crystal & space group & functional & G$_{Hill}$ [GPa] & aggregate Young's modulus Y (VRH) [GPa] & elastic stiffness constant C$_{11}$ [GPa] & elastic stiffness constant C$_{12}$ [GPa] & elastic stiffness constant C$_{13}$ [GPa] & elastic stiffness constant C$_{33}$ [GPa] \\
\hline
rhombohedral RuBiO$_3$ & R3c & MACE-MPA-0 (machine-learned potential) & 36.33 & 99.25 & 211.5 & 155.1 & 92.69 & 116.0 \\